DFT results

ScFe (C2/m)
functional: r2SCAN
formation energy per atom: -0.09 eV per atom

Y3S5 (P21)
functional: r2SCAN+rVV10
formation energy per atom: -2.26 eV per atom

Rb3Bi2CuS5 (P2/c)
functional: r2SCANh
formation energy per atom: -0.87 eV per atom

Fe3O4 (triiron tetraoxide) (R-3m)
functional: r2SCAN
formation energy per atom: -1.64 eV per atom
observed: Fe3O4 (Fd-3m): formation enthalpy = -1.6534 eV/atom (298 K)

Y2MgTe4 (P-1), no spin
functional: r2SCAN+rVV10
formation energy per atom: -1.46 eV per atom

PtOF2 (C2/m)
functional: r2SCAN+rVV10
formation energy per atom: -1.12 eV per atom

Bi3O2SeSCl (I4mm)
functional: r2SCAN+rVV10
formation energy per atom: -1.04 eV per atom

Si6B7P7H36 (C2)
functional: r2SCAN
formation energy per atom: -0.10 eV per atom